Computed values

The band of the O-H stretch of weakly hydrogen-bonded OH bonded to Ga (one mode per cell) at the reacting site before the step O-H* + AlMe3 → O-AlMe2* + CH4 on InGaZnO4 (amorphous, surface OH: 6.9 nm⁻²) (cell area 1.2 nm²) was studied in PBEsol (remark: such values missed their lab check in r2SCAN+rVV10; one small patch, and a learned potential made the glass), where its harmonic frequency equals 3478 cm^-1.

A gain peak (mostly the bend of OH bonded to Hf and Si) in the infrared difference spectrum (after less before, reacting groups only, field normal to the surface, 20 cm-1 line width) of the step O-H* + HfCl4 → O-HfCl3* + HCl on α-quartz SiO2(0001) covered with geminal silanols at a density of 9.7 nm⁻² (cell area 1.4 nm²) was studied in r2SCAN+rVV10 (remark: such values missed their lab check in r2SCAN+rVV10; the product may have lower forms), where its harmonic frequency equals 1187 cm^-1.

The band of the N-C stretch of CH3 bonded to N (mixed with the C-C stretch of CH3 bonded to C; the lower in wavenumber of 2 such; 3 modes per cell) at the reacting site after the step Ge-H* + Hf(NEtMe)4 → Ge-Hf(NEtMe)3* + HNEtMe on H-passivated Ge(100)-2×1 surface made up of H–Ge–Ge–H dimers (cell area 1.3 nm²) was studied in PBEsol (remark: the product may have lower forms), where its intensity-weighted band centre (harmonic) equals 1003 cm^-1.

A N atom occupying an O lattice site paired with an Al atom occupying a Hf lattice site (N(O)–Al(Hf)) in HZO (space group Pc, monoclinic) (polar orthorhombic phase, Hf and Zr in alternate (001) planes, charge +3, at a 3-fold site of O, C1 symmetry, local vibrational mode: the 2nd highest of 2, an asymmetric O-N-O stretch) was studied in HSE06 at r2SCAN's lattice (remark: its lab check passed, but had no case like this), where its harmonic vibrational frequency equals 1059 cm^-1.

Within PBEsol at r2SCAN's lattice, a Li interstitial paired with Pt at a substitutional site (Li(i)–Pt(Si)) in diamond cubic silicon (space group Fd-3m, cubic) (charge 0, Cs but nearly C3v symmetry, local vibrational mode: the only one) (remark: the ground state's spin is unsure; may depend on the cell's size and k-points) is found to have a harmonic vibrational frequency of 515 cm^-1.

The band of the rock of NH2 bonded to Si (one mode per cell) at the reacting site before the step N-H* + N-HfCl3* → (N)2HfCl2* + HCl (earlier: HfCl4 binds at N-H and loses Cl as HCl) on β-phase Si3N4 (0001) surface with areal densities of 6.0 NH2/nm² and 6.0 NH/nm² (cell area 1.5 nm²) was studied in PBEsol (remark: such values missed their lab check in r2SCAN+rVV10; less sure, as it couples to atoms that were held), where its harmonic frequency equals 796 cm^-1.

Cd on Ga's site next to interstitial Be in wurtzite GaN (space group P63mc) (charge +1, C1 but nearly Cs symmetry, local vibrational mode: the highest of 7, mainly a stretch of N-Be) was studied in r2SCAN, where its harmonic vibrational frequency equals 957 cm^-1 and its harmonic vibrational frequency with one ¹⁴N atom 1.60 Å from the defect's Be replaced by ¹⁵N equals 950 cm^-1.

The band of the bend of SH bonded to Hf and Zn (the highest in wavenumber of 4 such; one mode per cell) at the reacting site after the step S-H* + HfCl4 → S-HfCl3* + HCl on zinc-blende ZnS(110) slab bearing two intact H2S, one SH and one H for every three surface Zn atoms (cell area 1.2 nm²) was studied in rev-vdW-DF2 (remark: the product may have lower forms), where its harmonic frequency equals 638 cm^-1.

A N atom occupying an O lattice site paired with a Mo atom occupying an In lattice site (N(O)–Mo(In)) in c-indium oxide (charge +1, C1 symmetry, local vibrational mode: the 2nd highest of 2, in a phonon gap) was studied in r2SCAN (remark: its lab check passed, but had no case like this; may lie within the host's longitudinal optical band), where its harmonic vibrational frequency equals 273 cm^-1 and its harmonic wavenumber after ¹⁴N → ¹⁵N isotopic substitution at the defect N atom equals 271 cm^-1.

Within RPBE, a Mo atom occupying a W lattice site paired with a C atom occupying a S lattice site (Mo(W)–C(S)) in tungstenite (tungsten disulfide) (space group P63/mmc, hexagonal) (2H polytype, at the measured lattice, charge 0, Cs symmetry, local vibrational mode: the 2nd highest of 5) is found to have a harmonic vibrational frequency of 633 cm^-1.

A H interstitial paired with an Al atom occupying a La lattice site (H(i)–Al(La)) in hexagonal lanthanum oxide (space group P-3m1, trigonal) (charge +1, C1 but nearly Cs symmetry, local vibrational mode: the 6th highest of 7) was studied in r2SCAN (remark: its lab check passed, but had no case like this), where its harmonic vibrational frequency equals 628 cm^-1.

A gain peak (mostly the antisymmetric deformation of CH3 bonded to In and Mo) in the infrared difference spectrum (after less before, reacting groups only, field normal to the surface, 20 cm-1 line width) of the step InMe3 → InMe2* + Me* on pristine Mo(110) (cell area 1.1 nm²) was studied in r2SCAN+rVV10 (remark: such values missed their lab check in r2SCAN+rVV10; the product may have lower forms), where its harmonic frequency equals 1416 cm^-1.

Within r2SCAN, a Mg atom occupying a Si lattice site paired with an As atom occupying a Si lattice site (Mg(Si)–As(Si)) in 4H-silicon carbide (4H polytype, charge -1, C1 symmetry, local vibrational mode: the highest of 5, mostly of atoms other than the defect's Mg) (remark: the structure may be metastable in r2SCAN; may lie within the host's longitudinal optical band) is found to have a harmonic vibrational frequency of 971 cm^-1.

The band of the bend of NH bonded to three Ti (the 3rd highest in wavenumber of 3 such; 11 modes per cell) on TiN(111) capped by a complete NH layer at the positions of the next N layer (cell area 0.9 nm²) was studied in r2SCAN+rVV10 (remark: such values missed their lab check in r2SCAN+rVV10; an idealized termination), where its intensity-weighted band centre (harmonic) equals 510 cm^-1 and its harmonic wavenumber after deuteration (H → D) equals 354 cm^-1.

The band of the Al-O stretch of OH bonded to Al (mixed with the motion of the slab's own bonds; bend of OH bonded to Al; the lower in wavenumber of 2 such; one mode per cell) at the reacting site before the step O-H* + HfCl4 → O-HfCl3* + HCl on amorphous Al2O3 with 7.2 OH per nm² (1.1 nm² cell) was studied in r2SCAN+rVV10 (remark: such values missed their lab check in r2SCAN+rVV10; one small patch, and a learned potential made the glass; other bonds also changed, which the equation doesn't show; less sure, as it couples to atoms that were held), where its harmonic frequency equals 784 cm^-1.

Within RPBE at r2SCAN's lattice, Sn on In's site next to interstitial H in zinc-blende InP (space group F-43m) (charge 0, C3v symmetry, local vibrational mode: the 3rd highest of 4, mostly of atoms other than the defect's H, 2-fold degenerate) (remark: may lie within the host's longitudinal optical band) is found to have a harmonic vibrational frequency (64-site supercell, single k-point) of 350 cm^-1.

Within rev-vdW-DF2, the band of the bend of CH bonded to two C and two W (mixed with the bend of CH bonded to two C and W; C-C stretch of CH bonded to two C and W; the 3rd highest in wavenumber of 5 such; 2 modes per cell) at the reacting site after the step RuCp2 → Ru(C5H5)* + C5H5* on pristine W(110) (cell area 1.1 nm²) (remark: such values missed their lab check in r2SCAN+rVV10; the product may have lower forms) is found to have an intensity-weighted band centre (harmonic) of 876 cm^-1.

The band of the wag of CH2 bonded to Al and C (mixed with the rock of CH3 bonded to C; 2 modes per cell) at the reacting site after the step O-H* + AlEt3 → O-AlEt2* + C2H6 on hydroxylated m-HfO2(-111) (2.3 terminal OH and 2.3 μ-OH per nm²) (cell area 1.3 nm²) was studied in r2SCAN+rVV10 (remark: such values missed their lab check in r2SCAN+rVV10; the product may have lower forms), where its intensity-weighted band centre (harmonic) equals 1212 cm^-1 and its harmonic wavenumber after deuteration (H → D) equals 1013 cm^-1.

B on Ge's site next to P on Ge's site in zinc-blende SiGe (space group F-43m) (an ordered alloy, charge 0, Cs symmetry, local vibrational mode: the 3rd highest of 10) was studied in HSE06 at r2SCAN's lattice, where its harmonic vibrational frequency (64-site supercell, single k-point) equals 572 cm^-1.

Within PBEsol, the band of the C-C stretch of CH bonded to two C and Ir (mixed with the skeletal bend at Ir bonded to two C and 9 Ir; the 3rd highest in wavenumber of 3 such; one mode per cell) at the reacting site after the step RuCp2 → Ru(C5H5)* + C5H5* on pristine Ir(111) (cell area 1.0 nm²) (remark: such values missed their lab check in r2SCAN+rVV10; the product may have lower forms) is found to have a harmonic frequency of 969 cm^-1.

Within rev-vdW-DF2, the band of the skeletal bend at C bonded to three C and Pt (mixed with the skeletal bend at Pt bonded to seven C and two Ru; skeletal bend at CH bonded to two C and Pt; the lower in wavenumber of 2 such; one mode per cell) at the reacting site after the step Pt(MeCp)Me3 → Pt(MeCp)Me2* + Me* on Ru(0001) surface with a (2×2) overlayer of O in hcp hollows at 0.25 ML coverage (cell area 1.0 nm²) (remark: such values missed their lab check in r2SCAN+rVV10; the product may have lower forms) is found to have a harmonic frequency of 325 cm^-1.

Li on Mg's site next to interstitial H in MgO (space group Fm-3m) (charge 0, Cs symmetry, local vibrational mode: the highest of 2, mainly a stretch of O-H) was studied in r2SCAN (remark: rough, as the stretch pulls hard on its neighbours), where its harmonic vibrational frequency equals 3504 cm^-1, its harmonic LVM frequency ω after D-for-H substitution at the defect equals 2553 cm^-1 and its harmonic vibrational frequency with ¹⁸O substituted for ¹⁶O at an O site 0.97 Å from the defect H atom equals 3492 cm^-1.

Within r2SCAN+rVV10, the band of the scissor of NH2 bonded to N and Rh (one mode per cell) at the reacting site after the step N2H4 → NHNH2* + H* (N2H4 dissociates at a bond to H) on bare Rh(111) (1.0 nm² cell) (remark: such values missed their lab check in r2SCAN+rVV10; the product may have lower forms) is found to have a harmonic frequency of 1590 cm^-1 and a harmonic wavenumber after deuteration (H → D) of 1172 cm^-1.

A H interstitial paired with a Ti atom occupying an Al lattice site (H(i)–Ti(Al)) in wurtzite aluminum nitride (space group P63mc, hexagonal) (charge -1, Cs symmetry, local vibrational mode: the 2nd highest of 3) was studied in r2SCAN, where its harmonic vibrational frequency equals 1556 cm^-1 and its harmonic LVM frequency ω after D-for-H substitution at the defect equals 1119 cm^-1.

Within r2SCAN, a N atom occupying an O lattice site paired with a F atom occupying an O lattice site (N(O)–F(O)) in rutile tin dioxide (space group P42/mnm, tetragonal) (charge 0, C2v symmetry, local vibrational mode: the 3rd highest of 3, in a phonon gap) (remark: its lab check passed, but had no case like this) is found to have a harmonic vibrational frequency of 426 cm^-1.

Within RPBE at r2SCAN's lattice, a H interstitial (H(i)) in zinc-blende ZnSe (charge -1, C2v symmetry, local vibrational mode: the highest of 3, an asymmetric Zn-H-Zn stretch) (remark: the structure may be metastable in r2SCAN) is found to have a harmonic vibrational frequency (64-site supercell, single k-point) of 1259 cm^-1.

The Al vacancy paired with an O atom occupying an As lattice site (V(Al)–O(As)) in cubic aluminum arsenide (charge 0, C3v symmetry, local vibrational mode: the highest of 5, 2-fold degenerate) was studied in HSE06 at r2SCAN's lattice (remark: the ground state's spin is unsure), where its harmonic vibrational frequency (64-site supercell, single k-point) equals 480 cm^-1.